When Au4ZnGe (space group Fddd, no. 70) is calculated with PET-OMat-S (machine-learned potential) (remark: doubtful: it relaxed to a cell whose proportions differ from the given one's by over 8%), the E_form is -0.04 eV per atom.

We ran SevenNet-0 (machine-learned potential) on SrNbNO2 (space group I4cm, no. 108) and found that its E_form is -2.22 eV per atom.

When Au5Ag6Zn (space group Immm, no. 71) is calculated with BEEF-vdW (remark: doubtful: it includes the strain energy of another functional's geometry), the E_form is -0.04 eV per atom.

When Ru2ZnAl3 (space group P4/mmm, no. 123) is calculated with HSE06 (remark: doubtful: it includes the strain energy of another functional's geometry), the E_form is -0.69 eV per atom.

When ZrW2CrMo2N6 (space group P312, no. 149) is calculated with MACE-MPA-0 (machine-learned potential), the E_form is -0.45 eV per atom.

We ran r2SCAN on Ca3LaPt2Si2 (space group Pm, no. 6) and found that its E_form is -0.89 eV per atom.

We ran HSE06 on NbMoRuC (space group P-6m2, no. 187) (remark: doubtful: it includes the strain energy of another functional's geometry) and found that its E_form is -0.22 eV per atom.

When Ta4Mo5 (space group I4/mmm, no. 139) is calculated with PBEsol, the E_form is -0.12 eV per atom.

When Sr2AsCl (space group R-3m, no. 166) is calculated with r2SCAN+D3(BJ)+SOC (remark: doubtful: it includes the strain energy of another functional's geometry), the E_form is -2.01 eV per atom.

When Co5Ni4CuAg2 (space group Cm, no. 8) is calculated with r2SCAN, the E_form is 0.22 eV per atom.

We ran HSE06+D3(BJ) on a freestanding sheet of Hf4VS8Se2 (space group Cm, no. 8) (1 layer) (remark: doubtful: it includes the strain energy of another functional's geometry) and found that its E_form is -1.50 eV per atom.

When La2Pt3HfGe4 (space group P-4m2, no. 115) is calculated with LDA (remark: doubtful: it includes the strain energy of another functional's geometry), the E_form is -0.95 eV per atom.

When InAlS2 (space group Pnma) is calculated with r2SCAN+rVV10, the E_form is -0.93 eV per atom.

When BaNbP2O8 (space group P-3m1) is calculated with PBEsol, the E_form is -2.62 eV per atom.

We ran r2SCAN on MnFe4PtNi2 (space group Cm, no. 8) (remark: doubtful: it includes the strain energy of another functional's geometry) and found that its E_form is -0.09 eV per atom.

We ran PBEsol on La2ZnGa2 (space group C2/m, no. 12) and found that its E_form is -0.56 eV per atom.

In the lab, GaSe (phase not stated) shows a formation enthalpy of -38 kcal/mol (298 K). When δ-gallium monoselenide (space group P6_3mc, no. 186) is calculated with MACE-MPA-0+D3(BJ) (machine-learned potential), the E_form is -0.60 eV per atom.

We ran PBEsol on Ca2FeRu3Si2P2 (space group C2, no. 5) and found that its E_form is -0.84 eV per atom.

We ran PBEsol on V3Cr2Ru (space group P4/mmm, no. 123) and found that its E_form is -0.21 eV per atom.

We ran SOGGA on Fe4Pt4Ni5 (space group I4/m, no. 87) (remark: doubtful: it includes the strain energy of another functional's geometry) and found that its E_form is -0.09 eV per atom.

When Cu8Al (space group I4/mmm) is calculated with r2SCAN, the E_form is -0.09 eV per atom.

We ran r2SCAN on Hf2ZnC (space group Cmcm, no. 63) and found that its E_form is -0.72 eV per atom.

When Mo2IrPt5 (space group Amm2, no. 38) is calculated with revTPSS (remark: doubtful: it includes the strain energy of another functional's geometry), the E_form is -0.22 eV per atom.

When ordered Hg0.5Zn0.5S0.5Se0.5 (space group Pm, no. 6) is calculated with vdW-DF2 (remark: doubtful: it includes the strain energy of another functional's geometry), the E_form is -0.34 eV per atom.

We ran r2SCAN on Ba2CuF6 (space group Cmce, no. 64) and found that its E_form is -3.45 eV per atom.

When Ag8Al (space group I4/mmm) is calculated with optB88-vdW (remark: doubtful: it includes the strain energy of another functional's geometry), the E_form is -0.03 eV per atom.

We ran SevenNet-l3i5 (machine-learned potential) on ordered W0.2Mo0.8Ge2 (space group Fmmm, no. 69) and found that its E_form is -0.13 eV per atom.

We ran LDA on a freestanding sheet of 1T-titanium disulphide (space group P-3m1, no. 164) (1 layer) (remark: doubtful: it includes the strain energy of another functional's geometry) and found that its E_form is -1.40 eV per atom.

We ran r2SCAN on CuPdAu7 (space group P312, no. 149) and found that its E_form is -0.04 eV per atom.

We ran PET-OMat-S (machine-learned potential) on MnPt5 (space group Cmmm, no. 65) and found that its E_form is -0.25 eV per atom.

When LiIn5S4Se4 (space group P-42m, no. 111) is calculated with LDA (remark: doubtful: it includes the strain energy of another functional's geometry), the E_form is -0.64 eV per atom.

When TaMo3Se8 (space group P-6m2) is calculated with rev-vdW-DF2, the E_form is -0.70 eV per atom.